PBEsol run on bcc Cr, (001) surface plane, t_film = 5.6 Å (remark: doubtful) finished: ⟨d_NN⟩ = 2.305 Å, distance between the top and bottom atomic planes of the slab = 3.910 Å, min. internuclear distance = 2.305 Å